Compound	Symmetry	System	Functional	Mean atomic volume [Å3/atom]
Au4In3Sb3	P3m1	(0001) biaxial strain, ε = -1%	r2SCAN meta-GGA	24.0